Simulation summary

t-hafnium dioxide, (100) surface, 5.3 Å thick film | r²SCAN | E$_{vac}$ − E$_{CBM}$: 1.83 eV; vs lab value: HfO2 (phase not stated): electron affinity 2.7 eV
CuC$_{4}$N$_{2}$H$_{4}$Cl$_{2}$, Cd on the Cu site (Cd$_{Cu}$) in a sheet, substitution level 1/4 | r²SCAN+D3(BJ)-ATM | E$_{vac}$ − E$_{CBM}$: 4.84 eV
Ag$_{2}$SiS$_{3}$ [Cmc2$_{1}$, No. 36], (100) surface, 11.4 Å thick film | HSE12s | E$_{vac}$ − E$_{CBM}$: 3.52 eV
SnGe$_{2}$ [Imma, No. 74], (001) surface, H-capped slab of thickness 9.0 Å | GGA-PBEsol | E$_{vac}$ − E$_{CBM}$: 4.03 eV
ordered PtS$_{0.75}$Se$_{1.25}$ [Pm, No. 6], two-dimensional (2D) nanosheet, 2 ML | r²SCAN (remark: doubtful) | E$_{vac}$ − E$_{CBM}$: 4.56 eV
half-Heusler RhHfAs, (110) surface, 8.5 Å thick film | HSE | E$_{vac}$ − E$_{CBM}$: 3.62 eV
PtFr$_{2}$I$_{6}$, (111)-oriented film, around 13 Å in thickness, indices relative to the ordered structure's axes, outermost Fr exchanged for Cs | HSE12 | E$_{vac}$ − E$_{CBM}$: 4.42 eV
PbBrI [Pnma, No. 62], (100) surface, 8.7 Å thick film | PBEsol+D3(BJ) | E$_{vac}$ − E$_{CBM}$: 3.09 eV